Calculated properties

| crystal | case | method | remark | log10 of the uptake rate ratio of Mo(110) to SiOCH at 250 °C |
|---|---|---|---|---|
| pristine Mo(110) against a methylated amorphous SiO2 model of SiOCH bearing 2.8 Si-CH3 and 1.4 OH groups per nm² | initial uptake of MoO2Cl2 after the inhibitor butylphosphonic acid (100 Pa; a full layer wherever it stays), precursor at 10 Pa | transition-state theory on rev-vdW-DF2//r2SCAN+rVV10 (no better than guessing on published processes) | this method missed its lab check on sticking probabilities; first steps on ideal surfaces, not a film's selectivity; one patch of a glass that a learned potential made; the slab may have a lower form; this approach missed its lab check on selectivity; uptake on SiOCH is rough | -27.0 |